First-principles data

[HSE06 on r2SCAN geometries] a-InGaZnO4 (cooling rate 270 K/ps), In atom (bonded to 6 O; 2.68 Å from the defect) at interstitial H (charge +1; as a hydroxyl; nearest metals Zn at 2.4 Å, Zn at 2.6 Å, In at 2.7 Å, Ga at 3.0 Å and In at 3.0 Å) (remark: such values missed their lab check, which had only other elements; a learned potential made the glass; includes a lasting rearrangement of the glass): quadrupole coupling C_Q of ¹¹⁵In = 201 MHz